Simulation summary

With transition-state theory on optB88-vdW//r²SCAN+rVV10, we obtain for the reaction Ru(EtCp)2 → Ru(EtCp)* + EtCp* (Ru(EtCp)2 = bis(ethylcyclopentadienyl)ruthenium) at a full inhibitor layer of aniline (bound by aniline → aniline*; 3.3 per nm²) on HfO2 (amorphous, 6.7 surface F per nm²) (at a gas pressure of 10 Pa, in a 1.19 nm² simulation cell) (remark: not checked against measurements; from a constrained structure, not a true saddle; one patch of a glass that a learned potential made; the final products' energy is unknown; the slab has a lower form; with estimated vibrations) a log10 of net reaction events per site per second at 150 °C, disregarding competing reactions of -42.7, a log10 of net reaction events per site per second at 250 °C, disregarding competing reactions of -34.7 and a log10 of net reaction events per site per second at 350 °C, disregarding competing reactions of -29.3. Calculations on the reaction LaCp3 → C15H14La* + H* (by C-H scission, on the surface's metal atoms; LaCp3 = tris(cyclopentadienyl)lanthanum) at a full inhibitor layer of butanethiol (bound by BuSH → C4H9S* + ½ H2; 5.6 per nm²), less one molecule per cell, on bare TiN(100) surface (simulation cell cross-section 1.78 nm²) with rev-vdW-DF2//r²SCAN+rVV10 (remark: not checked against measurements; from a constrained structure, not a true saddle; the inhibitors move aside, over an unknown barrier; the reference layer relaxed to a lower form) yield a transition-state energy relative to the separated reactants of 2.89 eV, an activation energy from the adsorbed state of 3.63 eV and an E_TS(inhibited) − E_TS(uninhibited), each at its best site of 2.69 eV. With transition-state theory on rev-vdW-DF2//r²SCAN+rVV10, we obtain for the reaction Mo(cht)(CO)3 → Mo(cht)(CO)2* + CO* (Mo(cht)(CO)3 = tricarbonyl(cycloheptatriene)molybdenum) at a full inhibitor layer of butanethiol (bound by BuSH → C4H9S* + ½ H2; 6.1 per nm²) on clean W(110) surface (at a gas pressure of 10 Pa, in a 1.48 nm² simulation cell) (remark: not checked against measurements; from a constrained structure, not a true saddle; its electronic state is in doubt; the inhibitors move aside, over an unknown barrier; with estimated vibrations) a base-10 logarithm of the unimolecular rate constant from the adsorbed state in s⁻¹ at 250 °C of -68.6.